r2SCAN+rVV10 gives the reaction Mo(MeCp)(CO)2(NO) → Mo(MeCp)(CO)(NO)* + CO (Mo(MeCp)(CO)2(NO) = dicarbonyl(methylcyclopentadienyl)(nitrosyl)molybdenum) at a full inhibitor layer of acetic acid (bound by AcOH + NH2* → C2H3O2* + NH3; 4.3 per nm²), less one molecule per cell, on amorphous Si₃N₄ with 4.3×10¹⁴ cm⁻² NH₂ and 4.3×10¹⁴ cm⁻² NH (surface cell area 1.16 nm²) (remark: one patch of a glass that a learned potential made; the slab has a lower form) a reacting Mo-N distance at the transition state of 2.30 Å and a reacting Mo-C distance at the transition state of 2.46 Å.